DFT results

Compound & Space group & Method & Remark & Formation energy referenced to the P-4m2 phases of LiGaI₄ and LiAlI₄ [meV/atom] \\
\hline
tetragonal Li₂AlGaI₈ & No. 121 & PBE+D3 & doubtful: it includes the strain energy of another functional's geometry & -7.116 \\